Computed values

A (11-20) slab of CuPt-ordered InGaAs2 (R3m) (8.3 Å thick) was studied in r2SCAN, where its EA equals 3.82 eV.
Within PBE+D3(BJ), a sheet of W2S3Se (Cm) (1L nanosheet) is found to have an EA of 3.61 eV.